DFT results

Ge–Ge bond cleavage in the SiGe cluster model Ge(SiH<sub>3</sub>)<sub>2</sub>(OH)-GeH<sub>3</sub> by HF<sub>2</sub>⁻ in aqueous solution, direct reaction in 1 M etchant without forming an adduct, 3 extra explicit solvent waters by PBE0-D3(BJ)/SMD//B3LYP-D4 (remark: this method missed its lab check; the change with temperature is unreliable; ωB97M-V's barriers for Ge and SiGe are far above those from measured etch rates) => log10 of the Eyring rate constant per bond (s⁻¹) at 80 °C and 1 M etchant -9.8
Hf–O bond-breaking reaction between OH⁻ and Hf(OH)<sub>3</sub>-OSi(OH)<sub>3</sub> (hafnium silicate in the cluster approximation) under aqueous conditions, hydrolysis reaction, 3 additional explicit waters, etchant concentration 1 mol/L by LC-ωPBE-D3(BJ)/SMD//B3LYP-D4 (remark: this method missed its lab check; the change with temperature is unreliable; the metal has fewer neighbors than in many solids, so may react far more easily than its film; the metal may hold too few waters; ωB97M-V's barriers on metals are below measured ones; forms with a further bridge, which can be much lower, were left out) => log10 of the Eyring rate constant per bond (s⁻¹) at 80 °C and 1 M etchant 4.9
the aqueous cleavage of the Si-O bond of Si(OH)-O at a corner of the cube Si8O12, whose other corners bear H (a cluster model of SiO2) by OH⁻, 3 further explicit waters, etchant at 1 mol/L, associative path by PBE0-D3(BJ)/SMD//B3LYP-D4 (remark: this method missed its lab check; the change with temperature is unreliable) => log10 of the Eyring rate constant per bond (s⁻¹) at 80 °C and 1 M etchant 1.8
the aqueous cleavage of the Si-Si bond of Si(SiH3)F2-SiH3 (a cluster model of silicon) by H3PO4, 3 further explicit waters, etchant at 1 mol/L, associative path by ωB97M-V/C-PCM//B3LYP-D4 (remark: this method missed its lab check; the change with temperature is unreliable) => log10 of the Eyring rate constant per bond (s⁻¹) at 80 °C and 1 M etchant -4.1, log10 of the Eyring rate constant per bond (s⁻¹) at 160 °C and 1 M etchant -2.9